Calculated properties

crystal	space group	theory	result
Pb₄CdTe₂Se₃	#8	GFN1-xTB (tight binding)	maximum phonon frequency at Γ (simulation cell) 168.2 1/cm
ordered Mg₀.₅Cd₀.₅Se₀.₅S₀.₅	#25	PBEsol	maximum phonon frequency at Γ (simulation cell) 268.6 1/cm; ΔE_mix vs. Pmmn MgCdS₂ and Pmmn MgCdSe₂ 18.38 meV atom⁻¹